Computed values

Ag1 S2 Se1 Y4 in P2/m, substitutional Cl impurity at the S site (Cl_S) (site 2 of 2), 1 in every 8 substituted by r2SCAN+SOC (remark: doubtful: it includes the strain energy of another functional's geometry) => substitution energy 1.71 eV
Cd1 Ga4 P4 S1 in Cm, substitutional Ge impurity at the Ga site (Ge_Ga) (site 2 of 4), 1 in every 12 substituted by WC (remark: doubtful: it includes the strain energy of another functional's geometry) => substitution energy 1.38 eV
Ag7 Au2 Sn3 in Amm2, substitutional Ga impurity at the Sn site (Ga_Sn) (next to 6 Ag and 6 Sn), 1 in every 9 substituted by PET-OMat-S (machine-learned potential) => substitution energy -0.37 eV
Sr3Pt7Au2 in C2/m, Cd substituting for Au, 1 in 6 by HSE06 => substitution energy -0.28 eV